Calculated properties

Task: estimate the r2SCAN meta-GGA result for α-Bi2O3 (P21/c) (+1.6% biaxial strain in the (001) plane, other dimensions held).
Answer: lowest optical phonon frequency at Γ (imaginary shown as negative) 33.48 cm^-1, average electronic part of the relative permittivity 5.744 and isotropically averaged refractive index n(λ → ∞) 2.397
Measurements on unstrained Bi2O3 (P21/c) find a refractive index of 2.45 (at 589 nm).

Task: estimate the BEEF-vdW result for AgAuSn8 (C222, orthorhombic) (biaxial ε∥ = +1%, (100) plane) (remark: doubtful: it relaxed to a cell whose proportions differ from the given one's by over 8%).
Answer: DOS near EF (about ±0.2 eV) 0.486 states/eV per atom, strain energy per atom 0.986 meV per atom and half-trace of the in-plane stress tensor (compression negative) 0.644 GPa

Q: What does SevenNet-0 (machine-learned potential) give for HfNi5 (F-43m, cubic) (remark: without LO-TO splitting)?
A: The highest Γ-point phonon frequency is 411 cm^-1.

Task: estimate the r2SCAN meta-GGA result for Ba2AlNbO6 (Fm-3m) (-1.2% uniaxial strain along [111]).
Answer: low-frequency dielectric constant 26.5

Task: estimate the PBEsol on HSE06 bands + SOC result for tetragonal SiS2 (I-42d).
Answer: isotropic average of the electron mobility at T = 300 K 131.0 cm²/Vs, electron mobility (⊥ c, 300 K) 119.2 cm²/Vs, μe along c at 300 K 154.7 cm²/Vs, electron mobility μe in the loading direction at T = 300 K 119.2 cm²/Vs, average electron mobility perpendicular to the stress at 300 K 136.9 cm²/Vs and hole mobility at 300 K averaged over x, y and z 23.15 cm²/Vs

Task: estimate the DFT-LDA result for Sr2Zn2Al (Immm, orthorhombic) (remark: without LO-TO splitting).
Answer: highest Γ-point phonon frequency 289 cm^-1

Q: What does GGA-PBEsol give for RbMgN3O6 (R3, rhombohedral) (remark: without LO-TO splitting)?
A: The highest Γ-point phonon frequency is 1386 cm^-1.

Q: What does EAM (force field) give for ZrPtAl (P63/mmc)?
A: The C44 is 20.26 GPa, the νH is 0.388, the longitudinal acoustic velocity (polycrystalline average) is 4.271 km/s, the transverse acoustic velocity vT in polycrystalline form is 1.825 km/s and the elastic-constant Debye temperature TD is 230.8 K.

Q: What does PET-OMat-S (machine-learned potential) give for V2WIn (P4/mmm) (on the lattice of Ti2WIn) (remark: without LO-TO splitting)?
A: The highest Γ-point phonon frequency is 237 cm^-1.

Task: estimate the r2SCAN meta-GGA result for SrNiSiN (P4/nmm, tetragonal).
Answer: electrical resistivity at 300 K 46.2 μΩ-cm

Task: estimate the PBEsol+DMFT result for CoTeI (Pmmn) (+2.4% uniaxial strain along [100], other dimensions held).
Answer: largest paramagnetic-state d-shell local moment at long times 0.200 μ_B, maximum equal-time d-shell moment 1.366 μ_B and quasiparticle mass renormalisation 1.536

Task: estimate the DFT-LDA result for PbSn5Se6 (C2/m, monoclinic).
Answer: ΔHf -0.47 eV/atom

Q: What does r2SCAN meta-GGA give for Ta4Mn (I4/m)?
A: The average volume per atom is 16.6 Å³ per atom.

Q: What does MN12-SX give for Ba2SrSeO6 (Fm-3m, cubic) (cell parameters taken from Ba2CaSeO6)?
A: The computed energy band gap is 5.56 eV.

Task: estimate the DD-PBE0 result for LiC2O2 (C2/m).
Answer: computed energy band gap 5.35 eV

Q: What does GGA-PBEsol give for LaNi2P2 (I4/mmm, tetragonal) (cell parameters taken from ZrNi2P2)?
A: The lowest optical phonon frequency at Γ (imaginary shown as negative) is 188.3 cm^-1.